Q: What does PBEsol give for a (11-20) slab of Ga2NAs (R3m) (7.2 Å film)?
A: The surface energy per unit area is 0.2 J/m².

Task: estimate the EAM (force field) result for Mo3WPt6Au6 (I4mm).
Answer: shear modulus (VRH average) 30.28 GPa, VRH-averaged elastic modulus E 85.83 GPa, max. Γ phonon freq. (computed cell) 157.5 1/cm and enthalpy of mixing ΔH_mix from the P4mm end members Mo2Pt3Au3 and W2Pt3Au3 -10.54 meV atom⁻¹

Q: What does PBE+D3(BJ) give for a 2D sheet of SbBr3 (C2/m) (2 layers)?
A: The electron affinity χ is 4.2 eV.

Q: What does LDA give for a 2D sheet of Sb2STe2 (R3m) (1 layer) (remark: doubtful)?
A: The ionization energy is 5.1 eV.